DFT results

chalcopyrite magnesium silicon arsenide (I-42d), bands: hse06, direction: fastest, kelvin: 600, field: 100, length: 50, height: 0.05
functional: ensemble Monte Carlo (on r2SCAN's valleys corrected by HSE06, with an input set by hand)
remark: with an input chosen by hand
electron mobility parallel to the electric field at 600 K (Monte Carlo): 73 cm² V⁻¹ s⁻¹